{"formula": "amorphous-phase InGaZnO4", "case": "O atom (bonded to 2 In, 1 Ga and 1 Zn; 3.75 Å from the defect) at an O vacancy (charge +2; the missing O was bonded to 1 Ga and 3 Zn; nearest metals Zn at 2.1 Å, Zn at 2.6 Å, Zn at 2.7 Å, Ga at 2.9 Å and In at 3.5 Å)", "xc": "r2SCAN", "remark": "not checked against measurements; a learned potential made the glass; without the cell's charged background, about 0.2 eV higher per unit of positive charge; with the core hole its sign may differ", "O 1s binding energy shift in the initial-state approximation, relative to the O mean in the pristine film [eV]": 0.11, "initial-state chemical shift of the O 1s XPS binding energy from the same atom's defect-free value [eV]": 0.00}
{"formula": "third intermediate in the aqueous cleavage of the Ti-O bond of Ti(OH)3-OTi(OH)3 (a cluster model of TiO2) by H2O2 (keeping its O-O bond)", "case": "3 further explicit waters, etchant at 1 mol/L, a path on which the metal first binds the new group; at this point: with the bond whole and a new group other than water on the metal", "xc": "ωB97M-V/SMD//B3LYP-D4", "Wiberg bond index (WBI) for the Ti-O bond to the departing group": 0.61, "IAO atomic charge at the Ti centre [e]": 1.43, "IAO charge on the leaving O [e]": -0.74}
{"formula": "an interstitial H2 molecule in amorphous In-Ga oxide (In:Ga = 2:1)", "case": "mean over sites beside voids", "xc": "DD-PBE0", "remark": "a learned potential made the glass; not checked against measurements", "smallest single-jump activation barrier for converting H2 into one metal-coordinated H and one OH (q = 0) [eV]": 0.73, "lowest single-hop migration barrier of H2 in charge state 0 [eV]": 1.19}
{"formula": "gas-phase dissociative electron attachment e⁻ + WCl5(NCMe) → WCl4(NCMe) + Cl⁻", "case": "NCMe: acetonitrile", "xc": "ωB97M-V//ωB97X-D3(BJ)", "remark": "not checked against measurements", "thermochemical threshold at 0 K [eV]": -1.14}